the reaction Mo(PF2)(PF3)3* → Mo(PF3)3* + PF2* on Mo(110); RPBE//rev-vdW-DF2 (remark: this method puts whole depositions too far uphill); reaction energy (each species adsorbed separately): -0.40 eV
multilayer WS2 (layers: 7, stacking: AbA BcB CaC AbA BcB CaC AbA), stacking written from the bottom layer up, anion sites capitalized; LDA (remark: not checked against measurements); mean electrostatic potential at layer 2's atoms minus layer 1's (from the bottom): -67.3 mV; mean electrostatic potential at layer 3's atoms minus layer 2's (from the bottom): -79.1 mV; mean electrostatic potential at layer 4's atoms minus layer 3's (from the bottom): -78.5 mV; mean electrostatic potential at layer 5's atoms minus layer 4's (from the bottom): -78.4 mV; mean electrostatic potential at layer 6's atoms minus layer 5's (from the bottom): -78.6 mV; mean electrostatic potential at layer 7's atoms minus layer 6's (from the bottom): -91.6 mV
2H-molybdenum(IV) telluride (space group P63/mmc, No. 194), Ti replacing Mo; r²SCAN+rVV10 (remark: the spin is unsure); unpaired electrons (charge -1): 1; unpaired electrons (charge -2): 0.0; local moment on the Ti atom (charge -1, in its PAW sphere): 0.12 μB
Co/Si-terminated CoSi2(110) slab with Cu substituted for one of its top-layer Si atoms; r²SCAN+rVV10 on rescaled rev-vdW-DF2 geometries (remark: the same calculation in rev-vdW-DF2 missed its lab check on pure metals); substitution energy (Cu taken from solid Cu, Si returned to solid Si): 1.07 eV; segregation energy (from the like site 3.8 Å deep, negative if this site is favored): -0.57 eV
gaseous MgCp, name: (cyclopentadienyl)magnesium; ωB97M-V without VV10//ωB97X-D3(BJ); dipole moment: 0.71 D
Rh (space group Fm-3m), vacancy of Rh, in the lowest form on its migration path; r2SCAN (remark: the same calculation in PBEsol missed its lab check); relaxation volume: -4.9 Å³
gas-phase dissociative ionization e⁻ + FeMe2 → FeMe⁺ + CH3 + 2 e⁻; B2GP-PLYP-D3(BJ)//ωB97X-D3(BJ) (remark: not checked against measurements); thermochemical threshold energy at 0 K: 9.62 eV
In-Ga-Zn oxide (amorphous, 2:2:1 metal atomic ratio), Ga atom (bonded to 4 O; 3.71 Å from the defect) at interstitial H (charge -1; as H on metal; nearest metals In at 1.8 Å, Ga at 2.7 Å, In at 2.9 Å, Ga at 3.3 Å and Ga at 3.7 Å); r2SCAN (remark: such values missed their lab check; a learned potential made the glass; usually not the lowest form at this charge; includes a lasting rearrangement of the glass); quadrupole coupling C_Q of ⁷¹Ga: -17.6 MHz; field-gradient asymmetry η: 0.52
B at the Σ5 (310)[001] symmetric tilt grain boundary in fcc Ir, one solute atom per 0.94 nm²; r2SCAN (remark: only its sign was checked against measurements); Rice-Wang change in the work of separation per solute atom (negative if embrittling) (solute left where the cleavage finds it): -0.29 eV; change in the work of separation per area (solute left where the cleavage finds it): -0.05 J/m²
pair of neutral Cd and Ir atoms in vacuum, lowest-lying state found, measured from the free-atom dissociation limit; scalar-relativistic ωB97M-V (remark: not checked against measurements; lacks spin-orbit coupling, which matters here); interaction energy (1.8 Å apart): 8.647 eV; interaction energy (2 Å apart): 2.763 eV; interaction energy (2.2 Å apart): 0.462 eV; interaction energy (2.4 Å apart): -0.462 eV
rock salt AlN with Zn on 4.17% of the cation sites and Ta on 2.08% of the cation sites, stress-free, one quasi-random Al45Zn2TaN48 cell; r²SCAN+rVV10 (remark: the same calculation in HSE06 missed its lab check); theoretical band gap (counting any defect levels): 2.37 eV
amorphous SiO2 with a surface OH concentration of 4.1 × 10¹⁴ cm⁻², etch step (*O)SiF3 + HCl(g) → *OH + SiClF3(g) (HCl breaking the last Si-O back bond; once the site has reacted with 1 HF), reactant-state bonds at one Si centre: r(Si–F) = 1.56/1.57/1.57 Å, r(Si–O) = 1.59 Å, cell area = 1.45 nm²; HSE06-D3(BJ)//r²SCAN+rVV10 (remark: r2SCAN+rVV10 missed its lab check on barriers; one patch of a glass that a learned potential made; one site of one small amorphous model; the surface is metastable, as it has a lower form); activation barrier (from the adsorbed state): 1.35 eV; transition-state energy (relative to the separated reactants): 1.01 eV; reverse barrier (from the adsorbed products): 0.98 eV